crystal, space group, functional, G [GPa], modulus of elasticity in tension [GPa]
B2N3Ni2Sc3, No. 139, r2SCAN, 125, 314